{"formula": "SrCa2InN (strontium calcium indium nitride)", "sg": "P4/mmm", "xc": "r²SCAN+rVV10", "interband imaginary permittivity ε″ at 0.5 eV": 18, "interband imaginary permittivity ε″ at 0.75 eV": 9.4, "interband imaginary permittivity ε″ at 1 eV": 12, "interband imaginary permittivity ε″ at 1.25 eV": 8.9, "interband imaginary permittivity ε″ at 1.5 eV": 6.7, "interband imaginary permittivity ε″ at 2 eV": 5.7}
{"formula": "LaSn intermetallic", "sg": "Cmmm", "xc": "r2SCAN", "interband imaginary permittivity ε″ at 0.5 eV": 39, "interband imaginary permittivity ε″ at 0.75 eV": 40, "interband imaginary permittivity ε″ at 1 eV": 30, "interband imaginary permittivity ε″ at 1.25 eV": 28, "interband imaginary permittivity ε″ at 1.5 eV": 28, "interband imaginary permittivity ε″ at 2 eV": 24}
{"formula": "DyAu2Al2 intermetallic", "sg": "P4/nmm", "xc": "r2SCAN", "interband imaginary permittivity ε″ at 0.5 eV": 53, "interband imaginary permittivity ε″ at 0.75 eV": 30, "interband imaginary permittivity ε″ at 1 eV": 26, "interband imaginary permittivity ε″ at 1.25 eV": 23, "interband imaginary permittivity ε″ at 1.5 eV": 19, "interband imaginary permittivity ε″ at 2 eV": 11}
{"formula": "ScNiIrAl", "sg": "F-43m", "xc": "r2SCAN", "interband imaginary permittivity ε″ at 3 eV": 11, "interband imaginary permittivity ε″ at 5 eV": 14}
{"formula": "ScZrAu2 intermetallic", "sg": "P4/mmm", "xc": "r2SCAN", "interband imaginary permittivity ε″ at 3 eV": 7.3, "interband imaginary permittivity ε″ at 5 eV": 8.2}
{"formula": "Ba2Pt6ZnSn intermetallic", "sg": "C2/m", "xc": "r2SCAN", "interband imaginary permittivity ε″ at 3 eV": 13, "interband imaginary permittivity ε″ at 5 eV": 4.8}
{"formula": "CaAu6Zn6 intermetallic", "sg": "P6/mmm", "xc": "r2SCAN", "interband imaginary permittivity ε″ at 3 eV": 7.5, "interband imaginary permittivity ε″ at 5 eV": 4.8}
{"formula": "Ti2TaNb2B6 (titanium tantalum niobium boride)", "sg": "Cmmm", "xc": "r2SCAN", "interband imaginary permittivity ε″ at 0.5 eV": 52, "interband imaginary permittivity ε″ at 0.75 eV": 47, "interband imaginary permittivity ε″ at 1 eV": 37, "interband imaginary permittivity ε″ at 1.25 eV": 30, "interband imaginary permittivity ε″ at 1.5 eV": 26, "interband imaginary permittivity ε″ at 2 eV": 19}
{"formula": "Zr4RhC2 (zirconium rhodium carbide)", "sg": "Cmcm", "xc": "r2SCAN", "interband imaginary permittivity ε″ at 0.5 eV": 82, "interband imaginary permittivity ε″ at 0.75 eV": 58, "interband imaginary permittivity ε″ at 1 eV": 34, "interband imaginary permittivity ε″ at 1.25 eV": 26, "interband imaginary permittivity ε″ at 1.5 eV": 22, "interband imaginary permittivity ε″ at 2 eV": 15}
{"formula": "Mn2GaSe4 (manganese gallium selenide)", "sg": "Fd-3m", "xc": "r2SCAN", "interband imaginary permittivity ε″ at 0.5 eV": 21, "interband imaginary permittivity ε″ at 0.75 eV": 13, "interband imaginary permittivity ε″ at 1 eV": 8.5, "interband imaginary permittivity ε″ at 1.25 eV": 7.1, "interband imaginary permittivity ε″ at 1.5 eV": 5.1, "interband imaginary permittivity ε″ at 2 eV": 2.5}
{"formula": "LaNiPO", "sg": "P4/nmm", "xc": "r2SCAN", "interband imaginary permittivity ε″ at 0.5 eV": 1.5, "interband imaginary permittivity ε″ at 0.75 eV": 0.40, "interband imaginary permittivity ε″ at 1 eV": 0.47, "interband imaginary permittivity ε″ at 1.25 eV": 0.82, "interband imaginary permittivity ε″ at 1.5 eV": 5.0, "interband imaginary permittivity ε″ at 2 eV": 4.4}
{"formula": "Zr2NiP2 (zirconium nickel phosphide)", "sg": "P63/mmc", "xc": "r2SCAN", "interband imaginary permittivity ε″ at 0.5 eV": 43, "interband imaginary permittivity ε″ at 0.75 eV": 44, "interband imaginary permittivity ε″ at 1 eV": 38, "interband imaginary permittivity ε″ at 1.25 eV": 30, "interband imaginary permittivity ε″ at 1.5 eV": 26, "interband imaginary permittivity ε″ at 2 eV": 22}
{"formula": "BaMg10Ag2 intermetallic", "sg": "Fmmm", "xc": "r2SCAN", "interband imaginary permittivity ε″ at 0.5 eV": 131, "interband imaginary permittivity ε″ at 0.75 eV": 67, "interband imaginary permittivity ε″ at 1 eV": 35, "interband imaginary permittivity ε″ at 1.25 eV": 30, "interband imaginary permittivity ε″ at 1.5 eV": 29, "interband imaginary permittivity ε″ at 2 eV": 14}
{"formula": "Sr2Pd3AlGe4 (strontium palladium aluminum germanide)", "sg": "P-4m2", "xc": "r2SCAN", "interband imaginary permittivity ε″ at 0.5 eV": 77, "interband imaginary permittivity ε″ at 0.75 eV": 44, "interband imaginary permittivity ε″ at 1 eV": 28, "interband imaginary permittivity ε″ at 1.25 eV": 20, "interband imaginary permittivity ε″ at 1.5 eV": 15, "interband imaginary permittivity ε″ at 2 eV": 10}
{"formula": "Ca2Pd5Cu2Ge", "sg": "P4/mbm", "xc": "r2SCAN", "interband imaginary permittivity ε″ at 3 eV": 12, "interband imaginary permittivity ε″ at 5 eV": 5.3}
{"formula": "Re2Co21B6 (rhenium cobalt boride)", "sg": "Fm-3m", "xc": "r2SCAN", "interband imaginary permittivity ε″ at 0.5 eV": 101, "interband imaginary permittivity ε″ at 0.75 eV": 67, "interband imaginary permittivity ε″ at 1 eV": 54, "interband imaginary permittivity ε″ at 1.25 eV": 47, "interband imaginary permittivity ε″ at 1.5 eV": 38, "interband imaginary permittivity ε″ at 2 eV": 31}
{"formula": "YRh2Pt3 intermetallic", "sg": "Cmmm", "xc": "r2SCAN", "interband imaginary permittivity ε″ at 3 eV": 14, "interband imaginary permittivity ε″ at 5 eV": 7.3}
{"formula": "Hf4CuGaC2 (hafnium copper gallium carbide)", "sg": "P-6m2", "xc": "r2SCAN", "interband imaginary permittivity ε″ at 0.5 eV": 42, "interband imaginary permittivity ε″ at 0.75 eV": 41, "interband imaginary permittivity ε″ at 1 eV": 42, "interband imaginary permittivity ε″ at 1.25 eV": 32, "interband imaginary permittivity ε″ at 1.5 eV": 20, "interband imaginary permittivity ε″ at 2 eV": 13}
{"formula": "ZrRu2IrB (zirconium ruthenium iridium boride)", "sg": "P4/mmm", "xc": "r2SCAN", "interband imaginary permittivity ε″ at 0.5 eV": 20, "interband imaginary permittivity ε″ at 0.75 eV": 20, "interband imaginary permittivity ε″ at 1 eV": 20, "interband imaginary permittivity ε″ at 1.25 eV": 13, "interband imaginary permittivity ε″ at 1.5 eV": 10, "interband imaginary permittivity ε″ at 2 eV": 15}
{"formula": "Sc3ZnO (scandium zinc oxide)", "sg": "Cmcm", "xc": "r2SCAN", "interband imaginary permittivity ε″ at 0.5 eV": 66, "interband imaginary permittivity ε″ at 0.75 eV": 39, "interband imaginary permittivity ε″ at 1 eV": 26, "interband imaginary permittivity ε″ at 1.25 eV": 20, "interband imaginary permittivity ε″ at 1.5 eV": 16, "interband imaginary permittivity ε″ at 2 eV": 13}
{"formula": "Sr2Rh4InSn3", "sg": "P-4m2", "xc": "r2SCAN", "interband imaginary permittivity ε″ at 0.5 eV": 83, "interband imaginary permittivity ε″ at 0.75 eV": 56, "interband imaginary permittivity ε″ at 1 eV": 34, "interband imaginary permittivity ε″ at 1.25 eV": 27, "interband imaginary permittivity ε″ at 1.5 eV": 19, "interband imaginary permittivity ε″ at 2 eV": 13}
{"formula": "Fe2Si3 (iron silicide)", "sg": "P-3m1", "xc": "r2SCAN", "interband imaginary permittivity ε″ at 0.5 eV": 36, "interband imaginary permittivity ε″ at 0.75 eV": 25, "interband imaginary permittivity ε″ at 1 eV": 19, "interband imaginary permittivity ε″ at 1.25 eV": 16, "interband imaginary permittivity ε″ at 1.5 eV": 14, "interband imaginary permittivity ε″ at 2 eV": 10}
{"formula": "type-II clathrate CsNa2Ge17", "xc": "r2SCAN", "interband imaginary permittivity ε″ at 3 eV": 16, "interband imaginary permittivity ε″ at 5 eV": 14}
{"formula": "Mg6Si2N", "sg": "Fm-3m", "xc": "r2SCAN", "interband imaginary permittivity ε″ at 3 eV": 21, "interband imaginary permittivity ε″ at 5 eV": 5.6}
{"formula": "Y2Ir2Zn15 intermetallic", "sg": "R-3m", "xc": "r2SCAN", "interband imaginary permittivity ε″ at 0.5 eV": 137, "interband imaginary permittivity ε″ at 0.75 eV": 101, "interband imaginary permittivity ε″ at 1 eV": 59, "interband imaginary permittivity ε″ at 1.25 eV": 42, "interband imaginary permittivity ε″ at 1.5 eV": 27, "interband imaginary permittivity ε″ at 2 eV": 17}
{"formula": "Y2CuAs2", "sg": "P63/mmc", "xc": "r2SCAN", "interband imaginary permittivity ε″ at 0.5 eV": 2.1, "interband imaginary permittivity ε″ at 0.75 eV": 1.8, "interband imaginary permittivity ε″ at 1 eV": 3.3, "interband imaginary permittivity ε″ at 1.25 eV": 8.5, "interband imaginary permittivity ε″ at 1.5 eV": 17, "interband imaginary permittivity ε″ at 2 eV": 17}
{"formula": "Rh6CuZn intermetallic", "sg": "C2/m", "xc": "r2SCAN", "interband imaginary permittivity ε″ at 3 eV": 15, "interband imaginary permittivity ε″ at 5 eV": 5.6}
{"formula": "BaAu2AsSe4", "sg": "I222", "xc": "r²SCAN+rVV10", "interband imaginary permittivity ε″ at 0.5 eV": 0.17, "interband imaginary permittivity ε″ at 0.75 eV": 0.78, "interband imaginary permittivity ε″ at 1 eV": 1.7, "interband imaginary permittivity ε″ at 1.25 eV": 5.3, "interband imaginary permittivity ε″ at 1.5 eV": 5.6, "interband imaginary permittivity ε″ at 2 eV": 8.5}
{"formula": "CaPdPtIn", "sg": "F-43m", "xc": "r2SCAN", "interband imaginary permittivity ε″ at 0.5 eV": 88, "interband imaginary permittivity ε″ at 0.75 eV": 61, "interband imaginary permittivity ε″ at 1 eV": 17, "interband imaginary permittivity ε″ at 1.25 eV": 11, "interband imaginary permittivity ε″ at 1.5 eV": 13, "interband imaginary permittivity ε″ at 2 eV": 7.0}
{"formula": "La2PtAl6Si4 (lanthanum platinum aluminum silicide)", "sg": "R-3m", "xc": "r2SCAN", "interband imaginary permittivity ε″ at 0.5 eV": 15, "interband imaginary permittivity ε″ at 0.75 eV": 21, "interband imaginary permittivity ε″ at 1 eV": 19, "interband imaginary permittivity ε″ at 1.25 eV": 16, "interband imaginary permittivity ε″ at 1.5 eV": 16, "interband imaginary permittivity ε″ at 2 eV": 21}
{"formula": "Y3PdPt8 intermetallic", "sg": "R3m", "xc": "r2SCAN", "interband imaginary permittivity ε″ at 0.5 eV": 75, "interband imaginary permittivity ε″ at 0.75 eV": 59, "interband imaginary permittivity ε″ at 1 eV": 36, "interband imaginary permittivity ε″ at 1.25 eV": 35, "interband imaginary permittivity ε″ at 1.5 eV": 24, "interband imaginary permittivity ε″ at 2 eV": 25}
{"formula": "ScNiAl4", "sg": "Pmma", "xc": "r2SCAN", "interband imaginary permittivity ε″ at 3 eV": 18, "interband imaginary permittivity ε″ at 5 eV": 7.7}